adsorbate-free W (110) facet, surface W atom (bonded to 10 W, and to F of the adsorbate; level with the adsorbate-free surface's top heavy atom; one of 2 alike) beside reacted CF2 (split into CF (on W) and F (on W)), adsorbed at a surface density of 0.88 × 10¹⁴ per cm² / r2SCAN on r2SCAN+rVV10 geometries (remark: other products may be lower) / Bader charge of W (ground state): 0.21 e / Bader charge of W (with the core hole, counting its charge): -0.35 e
W atom dissolved interstitially in amorphous Zr2Al2O7, q = 0 e, averaged over the simulation cells / DFT (r2SCAN) (remark: a learned potential made the glass; an electronic state is unsure) / Bader charge of W (at the start of migration): 1.31 e / net spin moment (at the start of migration): 0.0 μB / distance from W to its nearest atom (at the start of migration): 1.96 Å / strain energy of the glass (at the start of migration): 5.55 eV